{"compound": "LiTl2AlCl6", "space_group": "Fm-3m", "method": "r²SCAN", "electric field gradient (EFG) Vzz at lithium nuclei [×10²¹ V/m²]": 0.00, "electric field gradient (EFG) Vzz at thallium nuclei [×10²¹ V/m²]": 0.00, "electric field gradient (EFG) Vzz at aluminum nuclei [×10²¹ V/m²]": 0.00, "electric field gradient (EFG) Vzz at chlorine nuclei [×10²¹ V/m²]": 10.8, "EFG asymmetry parameter η at the Cl site": 0.00, "magnitude of the Cl quadrupole coupling constant [MHz]": 21.3}
{"compound": "CrTi2Te6", "space_group": "P-3m1", "method": "r2SCAN+rVV10", "electric field gradient (EFG) Vzz at chromium nuclei [×10²¹ V/m²]": -0.58, "EFG asymmetry parameter η at the Cr site": 0.00, "magnitude of the Cr quadrupole coupling constant [MHz]": 2.11, "highest zero-field quadrupole resonance frequency of the Cr nuclei [MHz]": 1.05, "electric field gradient (EFG) Vzz at titanium nuclei [×10²¹ V/m²]": -2.52, "EFG asymmetry parameter η at the Ti site": 0.00}
{"compound": "YAgS2", "space_group": "P2/m", "method": "r²SCAN", "electric field gradient (EFG) Vzz at silver nuclei [×10²¹ V/m²]": 6.92, "EFG asymmetry parameter η at the Ag site": 0.88}
{"compound": "Cs3Bi2I6Cl3", "space_group": "P-3m1", "method": "r2SCAN+rVV10", "electric field gradient (EFG) Vzz at bismuth nuclei [×10²¹ V/m²]": -3.87, "EFG asymmetry parameter η at the Bi site": 0.00, "magnitude of the Bi quadrupole coupling constant [MHz]": 39.5, "highest zero-field quadrupole resonance frequency of the Bi nuclei [MHz]": 6.58, "electric field gradient (EFG) Vzz at iodine nuclei [×10²¹ V/m²]": 46.1, "EFG asymmetry parameter η at the I site": 0.00}
{"compound": "Pd3GeBi2", "space_group": "Cmc2_1", "method": "r²SCAN", "electric field gradient (EFG) Vzz at germanium nuclei [×10²¹ V/m²]": 6.14, "EFG asymmetry parameter η at the Ge site": 0.96, "magnitude of the Ge quadrupole coupling constant [MHz]": 29.1, "highest zero-field quadrupole resonance frequency of the Ge nuclei [MHz]": 4.46, "electric field gradient (EFG) Vzz at bismuth nuclei [×10²¹ V/m²]": 38.5, "EFG asymmetry parameter η at the Bi site": 0.65}
{"compound": "C7H3AgN2O6", "space_group": "P2_1/c", "method": "r2SCAN+rVV10", "electric field gradient (EFG) Vzz at silver nuclei [×10²¹ V/m²]": -13.9, "EFG asymmetry parameter η at the Ag site": 0.34}
{"compound": "C15H9BrN2O", "space_group": "P-1", "method": "r2SCAN+rVV10", "electric field gradient (EFG) Vzz at oxygen nuclei [×10²¹ V/m²]": -17.4, "EFG asymmetry parameter η at the O site": 0.19, "magnitude of the O quadrupole coupling constant [MHz]": 10.8, "highest zero-field quadrupole resonance frequency of the O nuclei [MHz]": 3.21, "electric field gradient (EFG) Vzz at bromine nuclei [×10²¹ V/m²]": 72.8, "EFG asymmetry parameter η at the Br site": 0.12}
{"compound": "Zr2MnZn3", "space_group": "R-3m", "method": "r²SCAN", "electric field gradient (EFG) Vzz at zirconium nuclei [×10²¹ V/m²]": 3.21, "EFG asymmetry parameter η at the Zr site": 0.00, "magnitude of the Zr quadrupole coupling constant [MHz]": 13.7, "highest zero-field quadrupole resonance frequency of the Zr nuclei [MHz]": 4.10, "electric field gradient (EFG) Vzz at manganese nuclei [×10²¹ V/m²]": 1.76, "EFG asymmetry parameter η at the Mn site": 0.00}
{"compound": "Y6AsP2S3", "space_group": "C2/m", "method": "r²SCAN", "electric field gradient (EFG) Vzz at arsenic nuclei [×10²¹ V/m²]": 1.40, "EFG asymmetry parameter η at the As site": 0.25, "magnitude of the As quadrupole coupling constant [MHz]": 10.5, "highest zero-field quadrupole resonance frequency of the As nuclei [MHz]": 5.30, "electric field gradient (EFG) Vzz at phosphorus nuclei [×10²¹ V/m²]": 0.62, "EFG asymmetry parameter η at the P site": 0.07}
{"compound": "YNi2Al10", "space_group": "Cmcm", "method": "r²SCAN", "electric field gradient (EFG) Vzz at yttrium nuclei [×10²¹ V/m²]": 1.55, "EFG asymmetry parameter η at the Y site": 0.56, "electric field gradient (EFG) Vzz at nickel nuclei [×10²¹ V/m²]": -0.94, "EFG asymmetry parameter η at the Ni site": 0.89, "magnitude of the Ni quadrupole coupling constant [MHz]": 3.70, "highest zero-field quadrupole resonance frequency of the Ni nuclei [MHz]": 2.08}
{"compound": "CaPt2In7", "space_group": "I4/mmm", "method": "r²SCAN", "electric field gradient (EFG) Vzz at calcium nuclei [×10²¹ V/m²]": -0.17, "EFG asymmetry parameter η at the Ca site": 0.00, "magnitude of the Ca quadrupole coupling constant [MHz]": 0.168, "highest zero-field quadrupole resonance frequency of the Ca nuclei [MHz]": 0.036}
{"compound": "Sc4AgS2", "space_group": "Cmcm", "method": "r²SCAN", "electric field gradient (EFG) Vzz at silver nuclei [×10²¹ V/m²]": -8.34, "EFG asymmetry parameter η at the Ag site": 0.38, "electric field gradient (EFG) Vzz at sulfur nuclei [×10²¹ V/m²]": 0.33, "EFG asymmetry parameter η at the S site": 0.98, "magnitude of the S quadrupole coupling constant [MHz]": 0.555, "highest zero-field quadrupole resonance frequency of the S nuclei [MHz]": 0.318}